Computed values

[hybrid DFT (HSE06)] Cs₂LiPO₄ (Cmc2₁, #36), substitutional Mg on the Li site, substitution level 1/4: lattice parameter a = 5.824 Å, lattice parameter b = 12.93 Å, lattice parameter c = 8.263 Å, avg. dopant–NN distance (4 neighbors) = 2.041 Å, change in cell volume per atom = 6.870 %
[DFT (LDA)] HfZr₅GaBi₂ (Amm2, #38) (remark: doubtful: it includes the strain energy of another functional's geometry): ΔE_mix vs. P6̄2m Hf₆GaBi₂ and P6̄2m Zr₆GaBi₂ = -13.84 meV atom⁻¹
[BEEF-vdW] CaMgTaN₃ (P2₁/m, #11), (001) surface, thickness t = 7.7 Å: ionization potential = 5.15 eV
[DFT (r2SCAN)] PdCu₂Sn₂ (P6̄m2, #187), (112̄0) surface, thickness t = 6.6 Å: E_surf = 0.76 J/m2